Simulation summary

melt-quenched amorphous InGaZnO4 (quench rate 3 K/ps), O atom (bonded to 2 In and 2 Zn; 3.47 Å from the defect) at interstitial H (charge +1; as a hydroxyl; nearest metals Zn at 2.5 Å, Zn at 2.6 Å, In at 2.7 Å, Zn at 2.9 Å and Zn at 3.0 Å); HSE06 on r²SCAN geometries (remark: such values missed their lab check; a learned potential made the glass); electric quadrupole coupling constant C_Q of the O-17 nucleus: 2.81 MHz
reaction IrH(PF3)3⁺(g) → Ir(PF3)3⁺(g) + H(g); ωB97M-V//ωB97X-D3(BJ) (remark: not checked against measurements); energy change on dissociation at 0 K: 2.70 eV
α-cristobalite SiO2(101) with 4.9 single silanols per nm², Hf atom (in C3H7Cl2HfO; bonded to O and 2 Cl, and to 2 O of the surface) of the adsorbed product of the step O-HfCl3* + iPrOH → O-HfCl2(OiPr)* + HCl (earlier: HfCl4 binds at O-H and loses Cl as HCl), coverage 0.61 per nm²; r²SCAN ΔSCF on r²SCAN+rVV10 geometries (remark: not checked against measurements; the product may have lower forms; less sure for a transition metal in a compound); Hf 4f7/2 core-level shift with respect to Hf bound to 4 Cl atoms in gaseous HfCl4: -1.57 eV; Hf 4f7/2 CLS in the initial-state approximation, relative to Hf bonded to 4 Cl in an isolated HfCl4 molecule: -1.01 eV; Hf 4f7/2 final-state shift (screening part only) vs. Hf bonded to 4 Cl in HfCl4(g): -0.56 eV
amorphous HfO2 surface at a coverage of 6.7 OH per nm², Cl atom (bonded to Ti, and to Hf of the surface) of intact adsorbed TiCl4, adsorbed at a surface density of 0.84 × 10¹⁴ per cm²; HSE06 ΔSCF on r²SCAN+rVV10 geometries (remark: its lab check passed, but had no case like this; one small patch, and a learned potential made the glass; a bond of the surface opens); EB(Cl 2p3/2) (adsorbate-free surface E_vac = 0, calibrated to one experimental line): 203.23 eV
reaction Ru(CH2CHCHCH2)(PhEt)* → Ru(CH2CHCHCH2)* + PhEt* on Ru(10-11), PhEt: ethylbenzene; rev-vdW-DF2 (remark: the barrier may be too low, as DFT didn't follow the whole path; the barrier may be far too high, as the path may not begin at the reactant's lowest pose); dTS(Ru-C), breaking bond: 2.71 Å; ν_imag of the transition state (magnitude, slab frozen): 12 1/cm; net Bader charge on the adsorbate in the activated complex: -0.77 e; ZPE correction to Ea,fwd: 0.00 eV
adsorbed SiBr(CH3)3 on Mo(110); r²SCAN+rVV10//rev-vdW-DF2 (remark: the same calculation in rev-vdW-DF2 missed its lab check); adsorbate binding energy (negative = attractive): -0.94 eV; ΔE_form (ref. CH4(g), SiH4(g), HBr(g), H2(g)): -1.26 eV
Si-I, Rh(Si) center, charge 0, spin 1/2, about C3v symmetry, nucleus: Rh with 4 Si at 2.30 to 2.34 Å, part of the defect, 2.34 Å from the atom with the most spin; r²SCAN on HSE06 geometries (remark: transition-metal guests' couplings missed their lab check; sensitive to the k-mesh; the orbital term is left out, and may be large); isotropic ¹⁰³Rh hyperfine coupling a: 1.91 MHz; axial ¹⁰³Rh hyperfine coupling b (A∥ = a + 2b): -16.5 MHz
gas-phase reaction RuCl3 + NH3 → RuCl2(NH2) + HCl; PBE0-D3(BJ) (remark: not checked against measurements; a ground state's spin is unsure); enthalpy of reaction at 298 K: 35.9 kJ mol⁻¹; reaction entropy change at 298 K, 1 bar: -18 J/(mol K)